vdW-DF-C09 run on D022 TaAl₃ in I4/mmm, Ir atom occupying a Ta lattice site (IrTa), on 1 of 9 sublattice sites (remark: doubtful: it includes the strain energy of another functional's geometry) finished: substitution energy = -0.06 eV